DFT results

Calculations on rhombohedral O₃TiV in R3c, no. 161 with LDA (remark: not the ground state; doubtful: it includes the strain energy of another functional's geometry) yield a V₂O₃–Ti₂O₃ mixing energy (R3̄c endmembers as reference) of 27.29 meV atom⁻¹.